Computed values

Compound	System	Method	Remark	Lower limit of log10 of the uptake rate on Cu(111) over that on SiO2 (150 °C)	Lower limit of log10 of the uptake rate on Cu(111) over that on SiO2 (250 °C)	Lower limit of log10 of the uptake rate on Cu(111) over that on SiO2 (350 °C)	Upper limit of log10 of the uptake rate on Cu(111) over that on SiO2 (150 °C)	Upper limit of log10 of the uptake rate on Cu(111) over that on SiO2 (250 °C)	Upper limit of log10 of the uptake rate on Cu(111) over that on SiO2 (350 °C)
bare Cu(111) versus amorphous SiO2 with 4.1 OH per nm²	initial uptake of HfCl4 after the inhibitor trimethoxy(propyl)silane (100 Pa; a full layer wherever it stays), precursor at 10 Pa	transition-state theory on r²SCAN+rVV10 (no better than guessing on published processes)	this method missed its lab check on sticking probabilities; first steps on ideal surfaces, not a film's selectivity; one patch of a glass that a learned potential made; the limits are for a further step that takes 1 s or no time; the slab has a lower form; this approach missed its lab check on selectivity	-3.0	-5.5	-7.1	0.0	0.0	0.0